DFT results

[r2SCAN] Sc₂MgPt₄Al (P4/mmm, no. 123): shortest Pt–Al distance = 2.75 angstrom, shortest Sc–Pt distance = 2.75 angstrom, shortest Mg–Pt distance = 2.79 angstrom